Within harmonic transition-state theory on RPBE//rev-vdW-DF2, the dissociation of adsorbed CH3C(CH2)N into adsorbed CH3C(CH)N and H on the Al/Ni-terminated NiAl(110) surface is found to have a log10 k_f(200 °C) in s⁻¹ of 6.3, a log10 k_f(300 °C) in s⁻¹ of 7.5, a log10 k_f(400 °C) in s⁻¹ of 8.3 and a log10 of the reverse rate constant in s⁻¹ at 300 °C, per site at unit coverages of 8.2.

the reaction CH2C(CH2)OH* → CH2C(CH2)O* + H* on Ir(111) was studied in harmonic transition-state theory on RPBE//rev-vdW-DF2, where its log10 k_f(200 °C) in s⁻¹ equals 7.9, its log10 k_f(300 °C) in s⁻¹ equals 8.7, its log10 k_f(400 °C) in s⁻¹ equals 9.3 and its log10 of the reverse rate constant in s⁻¹ at 300 °C, per site at unit coverages equals 5.7.

the surface reaction CH3C(CH2)CHC(CH3)CH2O* + O* ⟶ CH3C(CH)CHC(CH3)CH2O* + OH* on the Ru(0001) slab was studied in harmonic transition-state theory on rev-vdW-DF2 (remark: this method missed its lab check on barriers), where its log10 of the forward rate constant in site⁻¹ s⁻¹ at 200 °C and unit coverages equals -0.4, its log10 of the forward rate constant in site⁻¹ s⁻¹ at 300 °C and unit coverages equals 2.1, its log10 of the forward rate constant in site⁻¹ s⁻¹ at 400 °C and unit coverages equals 3.9 and its log10 of the reverse rate constant in s⁻¹ at 300 °C, per site at unit coverages equals 3.2.

splitting of chemisorbed Al(CH3)2F into adsorbed Al(CH3)2 and a fluorine adatom on Al-terminated RuAl(100) was studied in harmonic transition-state theory on rev-vdW-DF2 (remark: this method missed its lab check on barriers), where its log10 k_f(200 °C) in s⁻¹ equals 2.9, its log10 k_f(300 °C) in s⁻¹ equals 4.7, its log10 k_f(400 °C) in s⁻¹ equals 6.0, its log10 of the reverse rate constant in s⁻¹ at 300 °C, per site at unit coverages equals 10.5 and its reactive sticking coefficient at 300 °C (log10) equals 0.0.